Computed values

Calculations on randomly located aluminum vacancy defects (V_Al) in NiAl (nickel monoaluminide) in #221 (Al-site fraction 24%, overall site fraction 11.8/100) with DFT-PBEsol (remark: many defects may have changed form on relaxing; not fully relaxed) yield a ρ_calc of 6.08 g/cm³ and a volume change relative to the perfect crystal with the same number of lattice sites (uncertainty at least 0.5 percentage points) of -7.1 %.
With r2SCAN+rVV10, we obtain for polar Pca2₁ orthorhombic HfO2 ((111) film, ε_xx = ε_yy = +2%) a mass density ρ of 10.316 g/cm³ and an ω_eff of the polar phonons of 289 cm⁻¹.
Calculations on Si,C-codoped wurtzite Al0.75Sc0.25N with 8.33% of the cation sites occupied by Si and 8.33% of the anion sites by C (fully relaxed Al32Sc12Si4C4N44 supercell, one special quasi-random structure) with r2SCAN+rVV10 yield a mass density ρ of 3.366 g/cm³, an effective frequency of polar phonons polarised perpendicular to c of 630 cm⁻¹ and an effective polar phonon frequency along the c axis of 509 cm⁻¹.
With DFT-PBEsol, we obtain for atomic site-swapping disorder in TiAl (titanium aluminide) in #123 (degree of long-range order η = 0.00, 1 for perfect order, 0 for a random alloy) a ρ_calc of 3.87 g/cm³ and a volume change relative to the perfect crystal with the same number of lattice sites (uncertainty at least 0.5 percentage points) of 1.8 %.
Calculations on cadmium-doped HfO2 in the polar Pca2_1 phase, Cd on 9.38% of cation sites with compensating V_O on 4.69% of O sites (fully relaxed Hf29Cd3O61 supercell, one special quasi-random structure) with r2SCAN+rVV10 yield a mass density ρ of 10.094 g/cm³ and an ω_eff of the polar phonons of 277 cm⁻¹.
Calculations on Ce-doped monoclinic ZrO2 (P21/c) with 6.25% of cation sites substituted (coherent with the (001) plane of the polar phase at -3% biaxial strain, in its own most stable orientation, one SQS supercell (Zr30Ce2O64)) with r2SCAN+rVV10 (remark: the monoclinic phase is strongly distorted) yield a mass density ρ of 6.105 g/cm³ and an ω_eff of the polar phonons of 343 cm⁻¹.
With rev-vdW-DF2, we obtain for solid Bi(OtBu)3 (molecular crystal, space group P63, 6 formula units per primitive cell) a ρ_calc of 1.883 g/cm³, a lattice constant a of 16.828 Å, a lattice constant c of 9.241 Å and a lowest zone-centre optical phonon wavenumber of 14 cm⁻¹.
Calculations on polar orthorhombic (Pca21) Hf0.5Zr0.5O2 with Sn on 6.25% of the cation sites ((001) film at 0% biaxial strain, one quasi-random Hf15Zr15Sn2O64 cell) with r2SCAN+rVV10 yield a mass density ρ of 8.218 g/cm³ and an ω_eff of the polar phonons of 307 cm⁻¹.
Calculations on Zn-doped wurtzite BeO with Zn on 4.17% of cation sites (fully relaxed Be46Zn2O48 supercell, one special quasi-random structure) with r2SCAN+rVV10 yield a mass density ρ of 3.244 g/cm³, an effective frequency of polar phonons polarised perpendicular to c of 714 cm⁻¹ and an effective polar phonon frequency along the c axis of 677 cm⁻¹.
Calculations on tetragonal (P42/nmc) Hf0.5Zr0.5O2 co-doped with Y on 12.5% and Ti on 6.25% of the cation sites, with compensating vacancies on 3.12% of the O sites (fully relaxed Hf13Zr13Y4Ti2O62 supercell, one special quasi-random structure) with r2SCAN+rVV10 (remark: the tetragonal cell is distorted, and is tetragonal only on average) yield a mass density ρ of 7.629 g/cm³ and an ω_eff of the polar phonons of 238 cm⁻¹.
Calculations on tetragonal P42/nmc ZrO2 with Ce substituting 12.5% of the cations (coherent with the (111) plane of the polar phase at +2% biaxial strain, in its own most stable orientation, one SQS supercell (Zr28Ce4O64)) with r2SCAN+rVV10 (remark: the tetragonal cell is distorted, and is tetragonal only on average) yield a mass density ρ of 6.100 g/cm³ and an ω_eff of the polar phonons of 174 cm⁻¹.
With rev-vdW-DF2, we obtain for Cr(C6H6)(CO)3 as a crystalline solid (molecular solid crystallizing in P21/m, primitive cell containing 2 formula units) a ρ_calc of 1.708 g/cm³, a unique-axis length of 10.881 Å and a lowest zone-centre optical phonon wavenumber of 32 cm⁻¹.
Calculations on solid Ga(C5H7O3)3 (C5H7O3 has SMILES COC(=O)C=C(C)[O-]) (molecular crystal, space group P-1, 2 formula units per primitive cell, hypothetical packing copied from the Al analogue) with rev-vdW-DF2 yield a ρ_calc of 1.518 g/cm³.
Calculations on scandium-doped Hf0.5Zr0.5O2, monoclinic P21/c polymorph, 12.5% cation-site substitution, 3.12% of O sites vacant as compensation (coherent with the (001) plane of the polar phase at 0% biaxial strain, in its own most stable orientation, one SQS supercell (Hf14Zr14Sc4O62)) with r2SCAN+rVV10 yield a mass density ρ of 7.479 g/cm³ and an ω_eff of the polar phonons of 353 cm⁻¹.
With rev-vdW-DF2, we obtain for solid Ru(C6H8)(C6H6) (C6H8 has SMILES C1=CCCC=C1) (molecular crystal, P212121, Z = 4 (primitive cell)) a ρ_calc of 1.864 g/cm³, a shortest cell axis length of 5.899 Å, a second-shortest cell length of 7.927 Å, a longest unit-cell edge of 19.760 Å and a lowest zone-centre optical phonon wavenumber of 25 cm⁻¹.
Calculations on La-doped wurtzite Al0.75Sc0.25N with La on 8.33% of cation sites ((0001) film, +2% epitaxial strain, one Al32Sc12La4N48 SQS supercell) with r2SCAN+rVV10 yield a mass density ρ of 3.740 g/cm³, an effective frequency of polar phonons polarised perpendicular to c of 533 cm⁻¹ and an effective polar phonon frequency along the c axis of 420 cm⁻¹.
Calculations on solid Al(C17H32N3)(Me)2 (C17H32N3 has SMILES CCN(CC)C(=NC1CCCCC1)[N-]C1CCCCC1) (molecular solid crystallizing in C2/c, primitive cell containing 2 formula units) with rev-vdW-DF2 yield a ρ_calc of 1.094 g/cm³, a unique-axis length of 10.434 Å and a lowest zone-centre optical phonon wavenumber of 24 cm⁻¹.
With DFT-PBEsol, we obtain for randomly placed Si vacancies in CoSi in P213 (12.0 per 100 lattice sites, or 24% of the Si sites, begun with parallel moments) a ρ_calc of 6.68 g/cm³ and a volume change relative to the perfect crystal with the same number of lattice sites (uncertainty at least 0.5 percentage points) of -5.5 %.
Calculations on amorphous TiSi (without spin) with RPBE on rescaled r2SCAN cells (remark: not checked against measurements; a learned potential made the glass) yield a material density of 4.07 g/cm³.
With r2SCAN+rVV10, we obtain for scandium-doped Hf0.5Zr0.5O2, monoclinic P21/c polymorph, 6.25% cation-site substitution, 1.56% of O sites vacant as compensation (coherent with the (001) plane of the polar phase at +2% biaxial strain, in its own most stable orientation, one SQS supercell (Hf15Zr15Sc2O63)) a mass density ρ of 7.672 g/cm³ and an ω_eff of the polar phonons of 348 cm⁻¹.
Calculations on ZrO2 in the tetragonal P42/nmc structure with La replacing 6.25% of the cations, charge-balanced by vacancies on 1.56% of the O sites (coherent with the (111) plane of the polar phase at +2% biaxial strain, in its own most stable orientation, one SQS supercell (Zr30La2O63)) with r2SCAN+rVV10 (remark: the tetragonal cell is distorted, and is tetragonal only on average) yield a mass density ρ of 5.978 g/cm³ and an ω_eff of the polar phonons of 232 cm⁻¹.
With r2SCAN+rVV10, we obtain for monoclinic (P21/c) Hf0.5Zr0.5O2 with Zn on 9.38% of the cation sites and compensating vacancies on 4.69% of the O sites (stress-free, one quasi-random Zr15Hf14Zn3O61 cell) a mass density ρ of 7.559 g/cm³ and an ω_eff of the polar phonons of 337 cm⁻¹.
With DFT-PBEsol, we obtain for randomly located palladium vacancy defects (V_Pd) in Pd2Si (palladium silicide) in #189 (Pd-site fraction 9%, overall site fraction 5.8/100) (remark: a cell changed shape, which a film might not allow) a ρ_calc of 9.11 g/cm³ and a volume change relative to the perfect crystal with the same number of lattice sites (uncertainty at least 0.5 percentage points) of -2.7 %.
With RPBE on rescaled r2SCAN cells, we obtain for amorphous W50Si20N30 (without spin) (remark: not checked against measurements; a learned potential made the glass) a material density of 12.67 g/cm³.